Simulation summary

rSCAN run on AgIrCu [P4/nmm] finished: D(E) averaged from about 0.2 eV below to about 0.2 eV above EF = 0.843 states/eV per atom
r2SCAN run on Ca₄AuCu [I422, No. 97], +2% biaxial strain in the (001) plane, other dimensions held finished: D(E) averaged from about 0.2 eV below to about 0.2 eV above EF = 0.693 states/eV per atom, strain energy Es = 5.980 meV per atom, average in-plane stress (tensile positive) = 1.574 GPa
OFR2 run on Na2RuCl6 [R-3], on the lattice of Na2RuBr6 finished: D(E) averaged from about 0.2 eV below to about 0.2 eV above EF = 0.782 states/eV per atom, spin polarisation in the vicinity of the Fermi level = -100 %, largest atomic spin magnetic moment = 1.459 Bohr magnetons
TM run on WSi₂ [Fddd, No. 70] finished: D(E) averaged from about 0.2 eV below to about 0.2 eV above EF = 0.289 states/eV per atom
PBEsol run on AgAl4 [I4/m] finished: D(E) averaged from about 0.2 eV below to about 0.2 eV above EF = 0.351 states/eV per atom
r2SCAN run on MgTiAuZn [F4̄3m, No. 216] finished: D(E) averaged from about 0.2 eV below to about 0.2 eV above EF = 0.488 states/eV per atom, Fermi-surface average of vF = 4.204 10⁵ m/s
r2SCAN run on BePd₂ [I4/mmm, No. 139] finished: D(E) averaged from about 0.2 eV below to about 0.2 eV above EF = 0.304 states/eV per atom, Fermi-surface average of vF = 8.570 10⁵ m/s, direction-averaged Drude plasma frequency = 7.140 eV, ab-plane unscreened plasma frequency = 7.393 eV, Drude plasma energy ħω_p along the c axis = 6.604 eV, (ρλ)_avg over directions = 9.233 10⁻¹⁶ Ω m²
HSE06 run on La₂LuNi₂ [Cmmm, No. 65] finished: D(E) averaged from about 0.2 eV below to about 0.2 eV above EF = 0.530 states/eV per atom
r2SCAN+SOC run on BaSrAuGe [R3m, No. 160] finished: D(E) averaged from about 0.2 eV below to about 0.2 eV above EF = 0.699 states/eV per atom, Fermi-surface average of vF = 3.020 10⁵ m/s
r2SCAN-L run on V₄GePN₂ [P6̄m2, No. 187] finished: D(E) averaged from about 0.2 eV below to about 0.2 eV above EF = 0.719 states/eV per atom
TASK run on GeSe₂ [R3̄m, No. 166] finished: D(E) averaged from about 0.2 eV below to about 0.2 eV above EF = 0.277 states/eV per atom, Fermi-surface average of vF = 3.891 10⁵ m/s
HSE06 run on TaVWRu [P4mm, No. 99] finished: D(E) averaged from about 0.2 eV below to about 0.2 eV above EF = 0.263 states/eV per atom, Fermi-surface average of vF = 4.270 10⁵ m/s, Voigt–Reuss–Hill shear modulus = 120.8 GPa, Young's modulus (Voigt–Reuss–Hill average) = 315.8 GPa, elastic constant C11 = 499.2 GPa, elastic constant C12 = 159.3 GPa
BEEF-vdW run on HfTi₂C [Cmmm, No. 65] finished: D(E) averaged from about 0.2 eV below to about 0.2 eV above EF = 0.817 states/eV per atom, Fermi-surface average of vF = 2.778 10⁵ m/s
r2SCAN run on Hf₂GaO [P6₃/mmc, No. 194] finished: D(E) averaged from about 0.2 eV below to about 0.2 eV above EF = 0.546 states/eV per atom
r2SCAN+SOC run on BaNiSn2 [R-3m] finished: D(E) averaged from about 0.2 eV below to about 0.2 eV above EF = 0.419 states/eV per atom, Fermi-surface average of vF = 5.798 10⁵ m/s
r2SCAN run on NbZn₂Ga [P4/mmm, No. 123], -2.25% uniaxial strain along [100] finished: D(E) averaged from about 0.2 eV below to about 0.2 eV above EF = 0.197 states/eV per atom, Fermi-surface average of vF = 7.984 10⁵ m/s, strain energy Es = 5.102 meV per atom, uniaxial stress (tension positive) = -4.637 GPa
SG4 run on SrLa2Au [P4mm] finished: D(E) averaged from about 0.2 eV below to about 0.2 eV above EF = 1.196 states/eV per atom
PBEsol run on Pd₃TeSe₅ [R3, No. 146] finished: D(E) averaged from about 0.2 eV below to about 0.2 eV above EF = 0.439 states/eV per atom
HSE06 run on rock-salt InP [Fm-3m], -1.5% uniaxial strain along [111] finished: D(E) averaged from about 0.2 eV below to about 0.2 eV above EF = 0.436 states/eV per atom, Fermi-surface average of vF = 7.687 10⁵ m/s, strain energy Es = 1.146 meV per atom, uniaxial stress (tension positive) = -1.332 GPa
PBEsol run on LaSc₂Al₃ [P4/mmm, No. 123] finished: D(E) averaged from about 0.2 eV below to about 0.2 eV above EF = 0.511 states/eV per atom, Voigt–Reuss–Hill shear modulus = 39.02 GPa, Young's modulus (Voigt–Reuss–Hill average) = 98.60 GPa, elastic constant C11 = 84.37 GPa, elastic constant C12 = 59.76 GPa, elastic constant C13 = 60.19 GPa
WC run on CeTeH [P6₃/mmc, No. 194] finished: D(E) averaged from about 0.2 eV below to about 0.2 eV above EF = 2.228 states/eV per atom, spin polarisation in the vicinity of the Fermi level = 95.66 %, largest atomic spin magnetic moment = 0.910 Bohr magnetons
LDA (VWN) run on Zn₄AuCu [P4/mmm, No. 123], on the lattice of Pd4AuCu finished: D(E) averaged from about 0.2 eV below to about 0.2 eV above EF = 0.232 states/eV per atom
LDA run on Ti₃TaNi₂ [Fmm2, No. 42], on the lattice of Zr3TaNi2 finished: D(E) averaged from about 0.2 eV below to about 0.2 eV above EF = 1.513 states/eV per atom
HSE06 run on ordered RhCd₀.₅Zn₁.₅ [Cmmm, No. 65] finished: D(E) averaged from about 0.2 eV below to about 0.2 eV above EF = 0.254 states/eV per atom